First-principles data

HfZrCO [R3m]
functional: MACE-MPA-0 (machine-learned potential)
volume: 12.5 Å^3/atom

ordered Nb0.5Ta0.5O2 [Cm]
functional: PBE+D3(BJ)
volume: 12.4 Å^3/atom

ordered In0.4Sc0.6N [C2/m]
functional: PBEsol
volume: 11.8 Å^3/atom

Pb2LaNbS2O4 [Pmm2]
functional: PBEsol
volume: 20.7 Å^3/atom

BiAs3Al4O12 [R3m]
functional: MACE-MPA-0 (machine-learned potential)
volume: 11.9 Å^3/atom

Nb8CN5 [C222]
functional: PET-OMAD-S (machine-learned potential)
volume: 11.8 Å^3/atom

PdSeS [P2_13]
functional: r2SCAN
volume: 18.8 Å^3/atom

RuC2 [Pmmn]
functional: PBEsol
volume: 9.2 Å^3/atom